Calculated properties

ZnCo₄Hf₅ (space group P4/mmm, No. 123); HSE06 (remark: doubtful: it includes the strain energy of another functional's geometry); formation energy from the elements -0.44 eV/atom
Ga₂In₂P₃As (space group Pm, No. 6), As_P⁰ (site 2 of 6), 32-atom supercell, referenced to the pure elements; HSE06; E_form 0.00 eV